Calculated properties

1. hexagonal Fe2P: PBE+D3 aggregate shear modulus 98.9 GPa, isotropic modulus of elasticity E 258 GPa, aggregate Poisson's ratio 0.307, second-order elastic constant C11 335 GPa, second-order elastic constant C12 125 GPa, second-order elastic constant C13 191 GPa